First-principles data

Task: estimate the ωB97X-D3(BJ) result for gaseous ZrCl(OH)2⁺ (singlet, cation of: chlorodihydroxozirconium).
Answer: ZPVE 0.745 eV, lowest harmonic vibrational frequency 106 cm-1 and highest harmonic vibrational frequency 3892 cm-1

Task: estimate the rev-vdW-DF2 result for the reaction cyclo[C(CCH2)CCHCHCH]* → cyclo[C(C)CCHCHCH]* + CH2* on Ni/Si-terminated NiSi(111) (remark: not checked against measurements; the surface itself rearranges).
Answer: reaction energy for separately adsorbed reactants and products 0.05 eV

Q: What does r²SCAN on r²SCAN+rVV10 geometries give for a surface Mo atom (bonded to O and 10 Mo, and to O of the adsorbate; 1.1 Å below the adsorbate-free surface's top heavy atom) beside intact adsorbed iPrOH on Mo(110) slab with a p(2×1) array of O adatoms in threefold-coordinated hollows (½ monolayer) (coverage 0.89 per nm²)?
A: The initial-state Bader charge of Mo (no core hole) is 0.52 e and the Bader charge of Mo with the core hole (hole charge included) is 0.08 e.

Task: estimate the r²SCAN+rVV10 result for SiMe2Cl2 adsorbed on Si(100)-(2×1), with one H on each dimer atom (coverage 0.85 per nm², intact).
Answer: shortest nonbonded Cl···H distance between adsorbate Cl and surface H 2.98 Å

Task: estimate the DFT (r2SCAN) result for N at a vacancy trap site in cubic Pd (space group No. 225) (vacancies in equilibrium, under 1 bar each of NH3 and H2, if no compound forms) (remark: not checked against measurements; run without spin, though r2SCAN would give the crystal moments).
Answer: log10 of the nitrogen solubility (atoms per host atom) at 100 °C -35.8, log10 of the nitrogen solubility (atoms per host atom) at 400 °C -18.9 and log10 of the nitrogen solubility (atoms per host atom) at 800 °C -10.9

Q: What does LAK on r²SCAN geometries give for an O atom (bonded to 2 Ga and 1 Zn; 3.73 Å from the defect) at interstitial H (charge -1; as a hydroxyl; nearest metals Ga at 2.5 Å, In at 2.8 Å, Zn at 3.1 Å, Ga at 3.2 Å and Zn at 5.4 Å) in low-density amorphous InGaZnO4 (5.24 g/cm³) (remark: such values missed their lab check; a learned potential made the glass; it may ionize in a larger cell; metals trap two of the electrons, and in HSE06 such forms are almost never as stable as charge +1; includes a lasting rearrangement of the glass)?
A: The ¹⁷O quadrupolar coupling constant C_Q is 4.95 MHz.

Task: estimate the PBE0-D3(BJ) result for gaseous [BaI2]2.
Answer: shortest Ba-I bond in the coordination sphere of the central atom 3.136 Å, longest barium-iodine distance from centre to ligand 3.458 Å, partial charge on the central Ba from IAO population analysis 1.73 e, atoms-in-molecules (AIM) charge of the central Ba atom 1.53 e and distance between the two central atoms 4.172 Å

Q: What does rev-vdW-DF2 give for the band of the bend of SiH bonded to two Ge (mixed with the bend of H bonded to two Si; the lower in wavenumber of 2 such; one mode per cell) at the reacting site after the step H* + H* → H2(g) (with both atoms from the first of two neighbouring top atoms that aren't dimerised (SiH-H and SiH-H); each site atom also has an outer H) on H-covered Ge(001)-2×1, with its top layer of Si (2.6 nm² cell) (remark: the product may have lower forms)?
A: The harmonic wavenumber is 361 cm-1.

Q: What does r²SCAN ΔSCF on r²SCAN+rVV10 geometries give for an N atom (in AlCl2H5HfN3; bonded to H, Al and Hf; donating an H bond to N) of the adsorbed product of the step Hf-N-H* + AlCl3 → Hf-N-AlCl2* + HCl (earlier: HfCl4 binds at N-H and loses Cl as HCl, then NH3 replaces the grafted group's Cl with NH2, releasing HCl (three times)) on Si3N4(0001) (β phase, NH2: 6.0 nm⁻², NH: 6.0 nm⁻²) (coverage 0.67 per nm²) (remark: not checked against measurements; the product may have lower forms)?
A: The N 1s BE shift from N with 3 bonded H neighbors in NH3 vapor is -5.87 eV, the initial-state part of BE(N 1s) − BE(1s of N bonded to 3 H in NH3 gas) is -2.53 eV and the final-state component ΔE_final of the N 1s shift from N bonded to 3 H in NH3 gas is -3.34 eV.

Q: What does ωB97M-V/SMD//B3LYP-D4 with 12 explicit outer waters give for the aqueous equilibrium [CuO(H2O)4]⁺ ⇌ [Cu(OH)3(H2O)] + H2O + H⁺ (remark: this method missed its lab check; the method's mean absolute error on like measurements is 1.6 log units)?
A: The pKa value at 25 °C is 7.0 and the ΔG° of reaction at 25 °C is 40.0 kJ mol⁻¹.

Task: estimate the ωB97M-V//r²SCAN+rVV10 result for the reaction Zr(hfac)2* + 2 F* → Zr vacancy + ZrF2(hfac)2(g) at a top Zr atom (originally bonded to 6 F) on ZrF4 (β polymorph), (100) surface (1.54 nm² cell) (remark: not checked against measurements; crowded by its periodic images).
Answer: desorption energy of the volatile etch product 3.61 eV

Q: What does rev-vdW-DF2 give for free-standing h-BN monolayer with an Sn adatom (remark: not checked against measurements)?
A: The E_form of the neutral defect relative to bulk α-Sn is 2.77 eV.